Computed values

Calculations on [Fe(C₄H₅NO₄)(H₂O)₃]⁺ in aqueous solution (distorted octahedral, sextet, ligand bound by 1 amine N and 2 carboxyl O; ligand, in any protonation state: iminodiacetate) with B3LYP-D4/C-PCM with no outer waters yield a highest ν_harm of 3811 cm⁻¹. Calculations on [Co(C₃H₄N₂)₂(OH)(H₂O)₂]⁺ in aqueous solution (trigonal bipyramidal, quartet, ligand bound by 2 ring N, protonated at ring N ×2; ligand, in any protonation state: imidazole) with B3LYP-D4/C-PCM with no outer waters yield a highest ν_harm of 3843 cm⁻¹.